We ran r2SCAN on a Si dangling bond (backed by three C) near the interface of SiO2 on 4H-SiC(11-20) (0.8 Å into the 4H-SiC from interface 2, total charge 0, reaction: Si-H → H in one of that atom's back bonds) (remark: one path at one site in one model; an end point may not be fully relaxed; the same calculation in HSE06 missed its lab check) and found that its ΔE‡ (forward) is 3.40 eV, its reverse reaction barrier is 0.12 eV and its total-energy change from initial to final state is 3.28 eV. We ran HISS on a near-interface O vacancy at Al$_2$O$_3$ on cation-terminated In$_{0.5}$Ga$_{0.5}$As(001) (1.0 Å into the amorphous Al2O3 from interface 1, the upper cation-terminated (001) face of In0.5Ga0.5As against Al2O3, total charge +1, reaction: H in the O vacancy → the vacancy + H on a nearby anion) (remark: one path at one site in one model; not checked against measurements) and found that its ΔE‡ (forward) is 2.69 eV, its reverse reaction barrier is 1.00 eV and its total-energy change from initial to final state is 1.69 eV. When a silicon dangling bond back-bonded to three nitrogen atoms near the interface of Si$_3$N$_4$ on polar GaN faces (1.0 Å into the amorphous Si3N4 from interface 2, the N face, (000-1), of GaN against Si3N4, total charge 0, reaction: Si• + HF → Si-F + H) is calculated with HSE06 (remark: one path at one site in one model; the released atom ends up bonded, not free; not checked against measurements), the ΔE‡ (forward) is 0.27 eV. We ran r2SCAN on oxygen vacancy near the a-ZrO$_2$/a-SiO$_2$ interface (0.3 Å into the amorphous ZrO2 from interface 1, total charge +1, reaction: H in the O vacancy → the vacancy + H on a nearby anion) (remark: one path at one site in one model; may include a change elsewhere in the stack; not checked against measurements) and found that its ΔE‡ (forward) is 2.09 eV, its reverse reaction barrier is 0.12 eV and its total-energy change from initial to final state is 1.98 eV. When dangling bond on a silicon atom with two Si and one O nearest neighbors, in the vicinity of the interface of the Si(001)/SiO$_2$/HfO$_2$ stack (0.6 Å into the Si from interface 1, the upper (001) face of Si against SiO2, total charge 0, reaction: Si-H → bare Si + H in a nearby bond) is calculated with r2SCAN (remark: one path at one site in one model; the same calculation in HSE06 missed its lab check), the ΔE‡ (forward) is 3.01 eV. We ran r2SCAN on an O vacancy near the interface of amorphous Al$_2$O$_3$ on bixbyite In$_2$O$_3$(001) (0.0 Å into the amorphous Al2O3 from interface 2, total charge +1, reaction: H in the O vacancy → the vacancy + H on a nearby anion) (remark: one path at one site in one model; not checked against measurements) and found that its ΔE‡ (forward) is 1.86 eV. We ran r2SCAN on a regular Si-O bond near the interface of amorphous SiO2 on amorphous InGaZnO4 (model 2) (2.1 Å into the amorphous SiO2 from interface 1, total charge 0, reaction: Si-O + NH3 → Si-NH2 + H-O) (remark: one path at one site in one model; may include a change elsewhere in the stack; not checked against measurements) and found that its ΔE‡ (forward) is 1.91 eV, its reverse reaction barrier is 1.26 eV and its total-energy change from initial to final state is 0.65 eV. We ran HISS on a Si dangling bond (backed by two O and one Si) near the interface of SiO2 on Si0.75Ge0.25(110) strained to Si (1.4 Å into the amorphous SiO2 from interface 1, total charge 0, reaction: Si-H + HF → Si-F + H2) (remark: one path at one site in one model; not checked against measurements) and found that its ΔE‡ (forward) is 1.66 eV.